compound; space group; system; functional; result
tetragonal TiPbO3; -; -; PBE; computed direct band gap 2.262 eV
Ruddlesden–Popper Ti2Sr3O7; No. 139; +2% biaxial strain in the (001) plane, other dimensions held; PBE; electron effective mass m* 0.66 m₀